Computed values

At the r2SCAN+rVV10 level, BaAg2OsBr8 (P-1) shows an electron mass (at 10° from [110]) of 5.2 m_e, an electron mass (at 6° from [1−10]) of 8.6 m_e and an electron mass (at 4° from the normal to the ab plane) of 31 m_e.
According to r2SCAN+rVV10, C₂₀H₂₆N₄O₆ (P1̄) has an electron mass (at 5° from b) of 1.1 m_e and an electron mass (at 6° from a) of 10 m_e.
At the r2SCAN+U+rVV10 level, KScCrCl6 (C2/c) shows an electron mass (along b) of 22 m_e and an electron mass (at 19° from the normal to the bc plane) of 32 m_e.
At the DFT-r2SCAN level, SrLa₄Al₄TiO₁₅ (Cmmm) shows an electron mass (along c) of 0.97 m_e and an electron mass (along a) of 21 m_e.